Simulation summary

Compound  System  Method  Remark  Result
thermal ALD cycle MoO$_{2}$Br$_{2}$ → purge → Si$_{2}$Cl$_{6}$ → purge → H$_{2}$ → purge for MoSi$_{2}$ on Si-terminated MoSi$_{2}$(112) of the tetragonal phase  doses: 10 Pa for 2 s then 100 Pa for 10 s then 100 Pa for 10 s, with 5 s purges  a mean-field microkinetic model on rev-vdW-DF2 (worse than guessing on published processes)  this model missed its lab check; some by-products' volatility is assumed; saturation is unsure, as dense layers rebuild the surface; no growth of MoSi2, with solid SiO2 favoured; that may be false, as this functional puts deposition too far uphill  net Mo atom uptake per ALD cycle at 100 °C 0.00 atoms/nm²; net Si atom uptake per ALD cycle at 100 °C 0.00 atoms/nm²; net Mo atom uptake per ALD cycle at 200 °C 0.00 atoms/nm²; net Si atom uptake per ALD cycle at 200 °C 0.00 atoms/nm²
N-terminated ε-TaN(10-11) with an adsorbed layer of CN  slab area 1.12 × 10⁻¹⁴ cm² per cell  RPBE//rev-vdW-DF2  not checked against measurements  coverage-dependent average formation energy per adsorbate, θ = 0.9 nm⁻², relative to CH$_{4}$, NH$_{3}$ and H$_{2}$ in the gas phase 1.50 eV; coverage-dependent average formation energy per adsorbate, θ = 1.8 nm⁻², relative to CH$_{4}$, NH$_{3}$ and H$_{2}$ in the gas phase 1.53 eV; coverage-dependent average formation energy per adsorbate, θ = 3.6 nm⁻², relative to CH$_{4}$, NH$_{3}$ and H$_{2}$ in the gas phase 1.78 eV; coverage-dependent average formation energy per adsorbate, θ = 4.5 nm⁻², relative to CH$_{4}$, NH$_{3}$ and H$_{2}$ in the gas phase 1.99 eV; coverage-dependent average formation energy per adsorbate, θ = 5.4 nm⁻², relative to CH$_{4}$, NH$_{3}$ and H$_{2}$ in the gas phase 2.19 eV; coverage-dependent average formation energy per adsorbate, θ = 7.1 nm⁻², relative to CH$_{4}$, NH$_{3}$ and H$_{2}$ in the gas phase 2.57 eV
diamond-cubic germanium  single vacancy, at the measured lattice, charge -1, spin 1/2, about Cs symmetry, nucleus: Ge with 4 Ge at 2.45 to 2.49 Å, 2.49 Å from the atom with the most spin  HSE06  probably depends on the cell's size; sensitive to the k-mesh; the isotropic part lacks core polarization  ⁷³Ge isotropic HF parameter a -8.75 MHz; anisotropic ⁷³Ge hyperfine coupling constant b (A∥ = a + 2b) -1.51 MHz
surface reaction CCHCHCHCC_ads → CCHCHCHC_ads + C$_{ads}$ over Rh(211)  -  harmonic transition-state theory on optB88-vdW//rev-vdW-DF2  the same calculation in rev-vdW-DF2 missed its lab check on barriers  log10(k$_{f}$/s⁻¹) at 200 °C 0.5; log10(k$_{f}$/s⁻¹) at 300 °C 2.8; log10(k$_{f}$/s⁻¹) at 400 °C 4.4; common logarithm of the rate constant of the back reaction in s⁻¹ per site, at 300 °C and unit coverages -2.8